DFT results

According to HISS, bct In has an average DOS within approximately ±0.2 eV of the Fermi level of 0.359 states/eV per atom and an average vF of 18.67 10⁵ m/s. At the r2SCAN+rVV10 level, monoclinic PbAg2SiSTe3 in #8 shows a ΔEf of -0.24 eV/atom. According to r2SCAN+D4, triclinic Na2TlBiI4Br2 in #1 (remark: doubtful: it includes the strain energy of another functional's geometry) has a ΔE_mix vs. R3 Na2TlBiI6 and R3 Na2TlBiBr6 of 7.312 meV/atom. At the PBEsol level, orthorhombic Ni2CuAl3 intermetallic in #65 (remark: without LO-TO splitting) shows a maximum zone-center phonon frequency (no LO-TO splitting) of 344 cm^-1.